PBEsol predicts that KNa3 (Fm-3m) (remark: doubtful) has an alloy formation energy referenced to the Im-3m phases of potassium and sodium of 17.74 meV/atom.

PET-OMAD-S (machine-learned potential) gives K3Na (Fm-3m) an alloy formation energy referenced to the Im-3m phases of potassium and sodium of 18.21 meV/atom.